{"formula": "Sn2Zr3CGe4", "sg": "Imm2", "xc": "r2SCAN", "formation enthalpy [eV atom⁻¹]": 0.20}
{"formula": "HfNb2TiO8", "sg": "Pm", "xc": "LDA", "remark": "doubtful: it includes the strain energy of another functional's geometry", "formation enthalpy [eV atom⁻¹]": -3.44}
{"formula": "ScCrV2O8", "sg": "C2/m", "xc": "PBE+U", "formation enthalpy [eV atom⁻¹]": -2.70}
{"formula": "BiSc3Se3Te3", "case": "isolated sheet", "xc": "rSCAN", "formation enthalpy [eV atom⁻¹]": -1.29}
{"formula": "In3Al2As3Sb2", "sg": "R3m", "xc": "vdW-DF-cx", "remark": "doubtful: it includes the strain energy of another functional's geometry", "formation enthalpy [eV atom⁻¹]": -0.15}
{"formula": "RuCuAl", "sg": "F-43m", "xc": "PET-OMat-S (machine-learned potential)", "formation enthalpy [eV atom⁻¹]": 0.29}
{"formula": "Zr2CN", "sg": "R-3m", "xc": "LAK", "remark": "doubtful: it includes the strain energy of another functional's geometry", "formation enthalpy [eV atom⁻¹]": -1.46}
{"formula": "Sn4Ge5C", "sg": "R3m", "xc": "PBEsol", "formation enthalpy [eV atom⁻¹]": 0.40}